Simulation summary

Crystal  Space group  System  Theory  Theoretical smallest direct gap [eV]
GaIn2As3  Cc, monoclinic  -  HSEsol  0.600
Si3C5  Cm, monoclinic  2D form, number of layers: 1  rev-vdW-DF2  1.172